First-principles data

We ran PBEsol on HSE06 geometries on a complex of substitutional N on the O site and substitutional Ca on the Y site in C-type Y$_{2}$O$_{3}$ (charge +2, spin 1, on the Y site with 6 O at a mean 2.28 Å, about C1 symmetry, nucleus: Y with 5 O at 2.13 to 2.28 Å and 1 N at 2.67 Å, 2.67 Å from the atom with the most spin) and found that its net spin on the atom (in its Voronoi cell) is 0.016 electrons.
When substitutional Sr on the Hf site in ferroelectric orthorhombic HfO$_{2}$ (charge -1, spin 1/2, about C1 symmetry, nucleus: Hf with 7 O at 2.02 to 2.27 Å, 4.0 Å from the atom with the most spin) is calculated with r2SCAN on HSE06 geometries (remark: this charge is never the stable one; the electron may be partly the host's own), the net spin on the atom (in its Voronoi cell) is 0.008 electrons.
We ran r2SCAN on HSE06 geometries on Si on Ga's site next to a vacancy of Ga in zinc-blende GaP (F-43m) (charge +1, spin 3/2, about Cs symmetry, nucleus: P with 3 Ga at 2.35 to 2.36 Å, with the most spin) (remark: the ground state is unsure) and found that its net spin on the atom (in its Voronoi cell) is 0.639 electrons.
When a complex of substitutional Sn on the Si site and substitutional Ga on the Si site in quartz (SiO$_{2}$) (P3$_{2}$21) (charge 0, spin 1/2, about C1 symmetry, nucleus: Si with 4 O at 1.59 to 1.62 Å, 3.34 Å from the atom with the most spin) is calculated with DD-PBE0 on HSE06 geometries, the net spin on the atom (in its Voronoi cell) is -0.001 electrons.
When an interstitial Ir atom in beta-Si$_{3}$N$_{4}$ (charge 0, spin 1/2, about C1 symmetry, nucleus: Si with 4 N at 1.72 to 1.74 Å, 3.54 Å from the atom with the most spin) is calculated with DD-PBE0 on HSE06 geometries, the net spin on the atom (in its Voronoi cell) is 0.008 electrons.
We ran r2SCAN on HSE06 geometries on substitutional Mo on the Ti site in rutile TiO$_{2}$ (charge 0, spin 1, about C2h symmetry, nucleus: Ti with 6 O at 1.89 to 2.00 Å, 2.97 Å from the atom with the most spin, mean of 2 alike) and found that its net spin on the atom (in its Voronoi cell) is 0.039 electrons.
When a complex of substitutional Cl on the O site and substitutional C on the O site in baddeleyite (ZrO$_{2}$) (charge -2, spin 1/2, on the O site with 4 Zr at a mean 2.21 Å and the O site with 3 Zr at a mean 2.09 Å, about C1 symmetry, nucleus: Zr with 7 O at 2.06 to 2.28 Å, 3.11 Å from the atom with the most spin) is calculated with DD-PBE0 on HSE06 geometries, the net spin on the atom (in its Voronoi cell) is 0.182 electrons.
We ran PBEsol on HSE06 geometries on B on Ga's site next to a vacancy of As in zinc-blende GaAs (F-43m) (charge 0, spin 1/2, about Cs symmetry, nucleus: Ga with 3 As at 2.50 to 2.62 Å and 1 Ga at 2.86 Å, 4.15 Å from the atom with the most spin, mean of 2 alike) (remark: this charge is never the stable one) and found that its net spin on the atom (in its Voronoi cell) is 0.013 electrons.